When RuAg4 (P-1) is calculated with DFT-PBEsol (remark: not the ground state), the crystallographic density D_x is 11.03 g/cm3, the mean nearest-neighbour distance is 2.806 angstrom, the a is 4.036 angstrom, the lattice constant b is 4.890 angstrom, the unit cell dimension c is 4.891 angstrom and the mean distance d_avg of the 12 nearest atoms from the Ru site is 2.824 angstrom.

When V6SnGe (Pm-3) (-1.5% biaxial strain in the (001) plane) is calculated with DFT-PBE, the crystallographic density D_x is 7.264 g/cm3, the mean nearest-neighbour distance is 2.404 angstrom, the smallest first-neighbour distance of vanadium is 2.228 angstrom, the longest V–neighbour distance in the first coordination sphere is 3.022 angstrom and the lattice strain Δd/d_0 of the (001) planes is 1.560 %.